Simulation summary

Q: What does LAK give for barium boride in No. 221?
A: The lowest zone-center optical phonon frequency (negative if imaginary) is 189.1 cm^-1.

Task: estimate the PET-OMAD-S (machine-learned potential) result for wurtzite AlP in P63mc (-2% uniaxial strain along [1-100]).
Answer: lowest zone-center optical phonon frequency (negative if imaginary) 95.00 cm^-1

Q: What does r²SCAN give for HfN in P63/mmc?
A: The lowest zone-center optical phonon frequency (negative if imaginary) is 127.0 cm^-1.

Task: estimate the LDA result for AgInAsCl in No. 156 ((0001) in-plane biaxial strain of +1%).
Answer: lowest zone-center optical phonon frequency (negative if imaginary) 26.42 cm^-1

Q: What does PBEsol give for InScO$_{3}$ in No. 156 (at the lattice parameters of LuScO$_{3}$)?
A: The lowest zone-center optical phonon frequency (negative if imaginary) is 139.7 cm^-1, the mean high-frequency relative permittivity is 5.352, the directionally averaged long-wavelength refractive index is 2.313 and the linear birefringence (e-ray index minus o-ray index) is -0.076.

Task: estimate the MACE-MPA-0 (machine-learned potential) result for Ta$_{6}$WB$_{7}$ in No. 12.
Answer: lowest zone-center optical phonon frequency (negative if imaginary) 117.7 cm^-1

Q: What does GFN1-xTB (tight binding) give for Al2AsP in P3m1 (+1.5% biaxial strain in the (10-10) plane)?
A: The lowest zone-center optical phonon frequency (negative if imaginary) is 68.84 cm^-1.

Task: estimate the PBE result for HCdOCl in No. 186.
Answer: lowest zone-center optical phonon frequency (negative if imaginary) 10.50 cm^-1, mean high-frequency relative permittivity 3.470, directionally averaged long-wavelength refractive index 1.863 and linear birefringence (e-ray index minus o-ray index) -0.119

Q: What does PET-OMat-S (machine-learned potential) give for MnPd$_{2}$Al in No. 225 (at the lattice parameters of MnCu$_{2}$Al)?
A: The lowest zone-center optical phonon frequency (negative if imaginary) is 161.1 cm^-1.

Task: estimate the EAM (force field) result for Fe$_{3}$CoNi$_{2}$ in No. 156.
Answer: lowest zone-center optical phonon frequency (negative if imaginary) 52.41 cm^-1

Q: What does PET-OMAD-S+D3(BJ) (machine-learned potential) give for AgAlSSe in No. 160 ((0001) in-plane biaxial strain of +3%)?
A: The lowest zone-center optical phonon frequency (negative if imaginary) is 41.37 cm^-1.

Q: What does PBE+D3(BJ) give for tellurium-I ((0001) in-plane biaxial strain of +2.4%)?
A: The lowest zone-center optical phonon frequency (negative if imaginary) is 82.97 cm^-1.